Relaxed structures from a DFT study of the N vacancy at the coherent twin boundary through the cations on (111) in HfN (Fm-3m)

They can include metastable forms and reference structures, such as a clean host or a free molecule. Learned potentials proposed many of the starting structures, and made any amorphous part.

A guest at one site (Hf126N125), relaxed in r2SCAN:
251
Lattice="9.6 0 0 -4.8 8.3139 0 0 0 36.7369" pbc="T T T"
Hf 1.578 0.911 1.223
Hf 8.022 0.911 1.223
Hf 0 3.645 1.229
Hf -1.643 6.491 1.229
Hf 1.643 6.491 1.229
Hf 4.8 6.491 1.223
Hf 4.8 0.923 1.261
Hf 3.2 3.695 1.261
Hf 6.4 3.695 1.261
N 3.196 1.845 2.528
N 6.404 1.845 2.528
N -1.58 4.63 2.532
N 1.58 4.63 2.532
N 4.8 4.623 2.528
N 0 7.367 2.532
N 0 1.877 2.587
N -3.175 7.375 2.587
N 3.175 7.375 2.587
Hf 0 0 3.783
Hf 3.207 0.024 3.841
Hf 6.393 0.024 3.841
Hf 1.624 2.766 3.841
Hf 7.976 2.766 3.841
Hf 0 5.543 3.849
Hf 3.217 5.525 3.841
Hf 6.383 5.525 3.841
Hf 4.8 2.771 3.885
N 1.575 0.91 5.174
N 4.8 0.895 5.181
N 8.025 0.91 5.174
N 0 3.693 5.171
N 3.175 3.709 5.181
N 6.425 3.709 5.181
N -1.602 6.467 5.171
N 1.602 6.467 5.171
N 4.8 6.495 5.174
Hf 0 1.855 6.477
Hf 3.217 1.857 6.451
Hf 6.383 1.857 6.451
Hf -1.607 4.615 6.485
Hf 1.607 4.615 6.485
Hf 4.8 4.6 6.451
Hf -3.193 7.386 6.477
Hf 0 7.398 6.485
Hf 3.193 7.386 6.477
N 0 0 7.719
N 3.197 0.006 7.727
N 6.403 0.006 7.727
N 1.604 2.766 7.727
N 4.8 2.771 7.745
N 7.996 2.766 7.727
N 0 5.543 7.722
N 3.206 5.542 7.727
N 6.394 5.542 7.727
Hf 1.6 0.924 9.118
Hf 4.8 0.924 9.12
Hf 8 0.924 9.118
Hf 0 3.695 9.121
Hf 3.2 3.695 9.12
Hf 6.4 3.695 9.12
Hf -1.6 6.467 9.121
Hf 1.6 6.467 9.121
Hf 4.8 6.467 9.118
N 0 0 10.508
N -1.598 2.772 10.509
N 1.598 2.772 10.509
N 4.8 2.771 10.512
N -3.198 5.544 10.509
N 0 5.543 10.512
N 3.198 5.544 10.509
N -1.6 8.312 10.509
N 1.6 8.312 10.509
Hf 0 1.847 11.772
Hf 3.201 1.848 11.77
Hf 6.399 1.848 11.77
Hf -1.603 4.617 11.773
Hf 1.603 4.617 11.773
Hf 4.8 4.618 11.77
Hf -3.2 7.39 11.772
Hf 0 7.393 11.773
Hf 3.2 7.39 11.772
N 1.601 0.924 13.061
N 4.8 0.924 13.065
N 7.999 0.924 13.061
N 0 3.697 13.061
N 3.2 3.695 13.065
N 6.4 3.695 13.065
N -1.598 6.465 13.061
N 1.598 6.465 13.061
N 4.8 6.465 13.061
Hf 0 0 14.392
Hf 3.198 0 14.393
Hf 6.402 0 14.393
Hf -1.599 2.77 14.393
Hf 1.599 2.77 14.393
Hf 4.8 2.771 14.393
Hf -3.201 5.544 14.393
Hf 0 5.543 14.397
Hf 3.201 5.544 14.393
N 0 1.847 15.701
N 3.201 1.848 15.7
N 6.399 1.848 15.7
N -1.602 4.618 15.698
N 1.602 4.618 15.698
N 4.8 4.617 15.7
N -3.2 7.39 15.701
N 0 7.392 15.698
N 3.2 7.39 15.701
Hf 1.601 0.924 16.994
Hf 4.8 0.922 16.996
Hf 7.999 0.924 16.994
Hf 0 3.697 16.995
Hf 3.198 3.696 16.996
Hf 6.402 3.696 16.996
Hf -1.598 6.465 16.995
Hf 1.598 6.465 16.995
Hf 4.8 6.465 16.994
N 0 0 18.305
N 3.198 0 18.305
N 6.402 0 18.305
N -1.599 2.77 18.305
N 1.599 2.77 18.305
N 4.8 2.771 18.303
N -3.201 5.544 18.305
N 0 5.543 18.308
N 3.201 5.544 18.305
Hf 0 1.849 19.617
Hf 3.202 1.848 19.616
Hf 6.398 1.848 19.616
Hf -1.602 4.618 19.615
Hf 1.602 4.618 19.615
Hf 4.8 4.617 19.616
Hf -3.199 7.39 19.617
Hf 0 7.392 19.615
Hf 3.199 7.39 19.617
N 1.6 0.924 20.91
N 4.8 0.922 20.913
N 8 0.924 20.91
N 0 3.697 20.911
N 3.198 3.696 20.913
N 6.402 3.696 20.913
N -1.599 6.466 20.911
N 1.599 6.466 20.911
N 4.8 6.467 20.91
Hf 0 0 22.219
Hf 3.198 0 22.217
Hf 6.402 0 22.217
Hf -1.599 2.77 22.217
Hf 1.599 2.77 22.217
Hf 4.8 2.771 22.214
Hf -3.201 5.544 22.217
Hf 0 5.543 22.218
Hf 3.201 5.544 22.217
N 0 1.848 23.549
N 3.202 1.848 23.549
N 6.398 1.848 23.549
N -1.6 4.619 23.546
N 1.6 4.619 23.546
N 4.8 4.617 23.549
N -3.199 7.39 23.549
N 0 7.39 23.546
N 3.199 7.39 23.549
Hf 1.6 0.924 24.839
Hf 4.8 0.921 24.837
Hf 8 0.924 24.839
Hf 0 3.696 24.84
Hf 3.197 3.697 24.837
Hf 6.403 3.697 24.837
Hf -1.599 6.466 24.84
Hf 1.599 6.466 24.84
Hf 4.8 6.467 24.839
N 0 0 26.103
N 3.2 0.002 26.102
N 6.4 0.002 26.102
N 1.602 2.77 26.102
N 4.8 2.771 26.099
N 7.998 2.77 26.102
N 0 5.543 26.099
N 3.202 5.542 26.102
N 6.398 5.542 26.102
Hf 0 1.847 27.493
Hf 3.2 1.847 27.49
Hf 6.4 1.847 27.49
Hf -1.6 4.619 27.491
Hf 1.6 4.619 27.491
Hf 4.8 4.619 27.49
Hf -3.2 7.39 27.493
Hf 0 7.39 27.491
Hf 3.2 7.39 27.493
N 0 0 28.892
N -1.594 2.772 28.883
N 1.594 2.772 28.883
N 4.8 2.771 28.889
N -3.196 5.548 28.883
N 0 5.543 28.866
N 3.196 5.548 28.883
N -1.603 8.308 28.883
N 1.603 8.308 28.883
Hf 1.607 0.928 30.134
Hf 4.8 0.916 30.126
Hf 7.993 0.928 30.134
Hf 3.193 3.699 30.126
Hf 6.407 3.699 30.126
Hf 4.8 6.458 30.134
Hf 0 3.714 30.16
Hf -1.583 6.457 30.16
Hf 1.583 6.457 30.16
N 0 1.819 31.436
N 3.198 1.846 31.439
N 6.402 1.846 31.439
N -1.625 4.605 31.43
N 1.625 4.605 31.43
N 4.8 4.621 31.439
N -3.225 7.404 31.436
N 0 7.419 31.43
N 3.225 7.404 31.436
Hf 0 5.543 32.725
Hf 0 0 32.828
Hf -1.583 2.789 32.769
Hf 1.583 2.789 32.769
Hf 4.8 2.771 32.762
Hf -3.176 5.548 32.769
Hf 3.176 5.548 32.769
Hf -1.593 8.29 32.769
Hf 1.593 8.29 32.769
N 1.625 0.938 34.024
N 7.975 0.938 34.024
N 4.8 6.437 34.024
N 4.8 0.947 34.079
N 0 3.69 34.083
N 3.22 3.683 34.079
N 6.38 3.683 34.079
N -1.604 6.469 34.083
N 1.604 6.469 34.083
Hf 0 1.823 35.388
Hf 3.157 1.823 35.382
Hf 6.443 1.823 35.382
Hf -1.6 4.619 35.35
Hf 1.6 4.619 35.35
Hf 4.8 4.669 35.382
Hf -3.222 7.403 35.388
Hf 0 7.39 35.35
Hf 3.222 7.403 35.388
N 3.251 0 36.674
N 6.349 0 36.674
N -1.625 2.815 36.674
N 1.625 2.815 36.674
N 4.8 2.771 36.656
N -3.175 5.499 36.674
N 0 5.543 36.692
N 3.175 5.499 36.674
